DFT results

RPBE on r2SCAN geometries run on low-cristobalite SiO2(101) carrying 4.9 non-geminal silanols per nm², one impact of a neutral 50 eV Ar atom, straight down the normal, aimed 0.60 Å off the H atom sitting 0.1 Å above the top and 1.31 Å off the O atom sitting 0.3 Å below the top, slab at 0 K (remark: not checked against measurements; a longer run might end differently; the slab is thin for this impact; one trajectory, not a mean) finished: irreversible energy change: relaxed slab with the Ar and all ejecta at rest, over the untouched slab and the free projectile = 7.42 eV
transition-state theory on RPBE//r2SCAN+rVV10 run on (-111) surface of monoclinic HfO2, hydroxylated with 2.3 terminal and 2.3 bridging OH per nm², reaction O-H* + O-Mg(C5H5)* → (O)2Mg* + CpH (later ligand exchange; following O-H* + MgCp2 → O-Mg(C5H5)* + CpH; the grafted Mg is bonded to two O and one OH of the surface), 1.31 nm² supercell (remark: r2SCAN+rVV10 missed its lab check on barriers; the products lie above the transition state) finished: log_10 of the elementary rate constant k in s⁻¹ for passage over the barrier at T = 100 °C = 0.4, log_10 of the elementary rate constant k in s⁻¹ for passage over the barrier at T = 200 °C = 2.9, log_10 of the elementary rate constant k in s⁻¹ for passage over the barrier at T = 300 °C = 4.5, log_10 of the elementary rate constant k in s⁻¹ for passage over the barrier at T = 400 °C = 5.6